the reaction Ru(Me-amd)2(CO)2(g) + 2 BH3(g) → Ru(s) + 2 BH2N(C(CH3)(NCH3))(CH3)(g) + 2 CO(g) + H2(g), Me-amd: N,N'-dimethylacetamidinate by CCSD(T) with measured sublimation enthalpies -> enthalpy of reaction at 298 K -1.79 eV
V_O near the Al2O3/GaN(0001) interface, depth 1.1 Å in a-Al2O3 from interface 2 with the N face (000-1) of GaN, site with 3 Al neighbours by HSE06 hybrid DFT (remark: one site in one model; the defect moves or rebonds away from this site) -> total spin magnetisation in charge state -2 0.00 Bohr magnetons, minimum Al–Al distance across the vacancy (q = -2) 2.99 Å
non-crystalline AlOF, reaction Al(NMe2)3* → Al vacancy + Al(NMe2)3(g) at a top Al atom (originally bonded to 4 F and 2 O), on a reconstructed surface, cell area 1.39 nm² by ωB97M-V//r2SCAN+rVV10 (remark: not checked against measurements; a state may be metastable; one site of one small amorphous model) -> energy cost of releasing the etch product from the surface into the gas phase 4.04 eV
gas-phase dissociative electron attachment e⁻ + GeCl3(NMe2) → GeCl2(NMe2)⁻ + Cl by ωB97M-V//ωB97X-D3(BJ) (remark: not checked against measurements) -> thermochemical reaction threshold ΔE(0 K) 0.68 eV
loss of one H atom from adsorbed CH3CHCH2 to the Ir(111) surface, leaving CH2CHCH2* and H* by optB88-vdW//rev-vdW-DF2 (remark: the same calculation in rev-vdW-DF2 missed its lab check) -> reaction barrier measured from the adsorbed reactant 0.66 eV, saddle-point energy with respect to the gaseous reactant -0.68 eV
protolytic elimination of H2 from SiH2I2 + HCOOH to form SiHI2OCHO in the gas phase by r2SCAN-D4//ωB97X-D3(BJ) (remark: the same calculation in ωB97M-V missed its lab check on activation energies) -> singlet TS enthalpy relative to isolated reactants (T = 298 K) 65.5 kJ mol⁻¹
transition state for inward diffusion of B at CoSi(100) with mixed Co/Si termination, 1.3 B atoms per nm², between the lowest-energy site up to 2.15 Å below the surface and the lowest-energy site 2.15–4.3 Å below it by rev-vdW-DF2 (remark: the saddle leads to a state with a displaced host atom) -> height h of B above the top atoms of the bare surface -3.22 Å, minimum B–Co interatomic distance 1.97 Å, minimum B–Si interatomic distance 1.98 Å, Bader charge on B -0.99 e
H-covered 4H-SiC(0001) with bilayer steps, reaction CH3(g) + H* → CH4(g) (abstraction by a radical) at a surface C atom at a step's edge, 2.62 nm² cell by transition-state theory on ωB97M-V//r2SCAN+rVV10 with a CCSD(T) cluster correction (remark: r2SCAN+rVV10 missed its lab check on barriers) -> log rate (base 10, s⁻¹ per free site) with the gas at 1 Torr as the initial state, at 1100 °C 2.1, log rate (base 10, s⁻¹ per free site) with the gas at 1 Torr as the initial state, at 1350 °C 2.5, log rate (base 10, s⁻¹ per free site) with the gas at 1 Torr as the initial state, at 1600 °C 2.8
β-Si3N4(0001) with 6.0 OH and 6.0 NH per nm², reaction O-H* + Ru(acac)2(CO)2 → O-Ru(acac)(CO)2* + Hacac (Ru(acac)2(CO)2 = bis(acetylacetonato)dicarbonylruthenium), 1.50 nm² cell by rev-vdW-DF2//r2SCAN+rVV10 (remark: r2SCAN+rVV10 missed its lab check on barriers; the saddle may be that of another motion; the slab has a lower form) -> activation energy from the adsorbed state 1.17 eV, TS energy relative to separated reactants 0.43 eV
polar Pca2₁ phase of ZrO2 with 6.25 cat.% Y and compensating vacancies on 1.56% of O sites, (001) film, in-plane biaxial strain +2%, a single quasi-random Zr30Y2O63 configuration, best (lowest) unconstrained path found for reversing P in 32 f.u. by r2SCAN+rVV10 -> volume per cation at the transition state 35.39 Å³, calculated energy gap (at the transition state) 4.0 eV
attack of H3PO4(aq) that breaks the Si–N bond of SiF3-NHSiH3 (a cluster representing silicon nitride), associative alternative to the lowest reaction path identified, at 1 M etchant with 3 more explicit waters by ωB97M-V/C-PCM//B3LYP-D4 (remark: this method missed its lab check; rough, as a constrained structure stands in for a saddle; ωB97M-V's Si-N barriers are far below those from measured etch rates) -> overall free-energy barrier ΔG‡ (25 °C, largest climb from the reactants or any earlier minimum) 43.5 kJ mol⁻¹
GaN in P6_3mc, (0001) I2 intrinsic stacking fault, 2% in-plane biaxial compression, periodic images 47 Å apart by TASK on r2SCAN geometries (remark: not checked against measurements) -> calculated band-gap shrinkage 0.055 eV, valence band edge shift with respect to the perfect crystal 0.024 eV, conduction band offset relative to the perfect crystal (positive upward) -0.030 eV